{"formula": "(001) silicon with Al2O3 over an interlayer of SiO2", "case": "Si atom (bonded to 1 O at 1.66 Å and 3 Si at 2.33 to 2.45 Å; 0.6 Å into the Si from the Si/SiO2 interface at the channel's upper face) in a stack", "xc": "r2SCAN ΔSCF on HSE06 geometries", "remark": "atoms' shifts narrowly missed their lab check; one small model of the interface; the frozen core made Si's shifts 12% too large in test molecules", "ΔEB(Si 2p) referenced to the average line position inside the silicon [eV]": 1.04}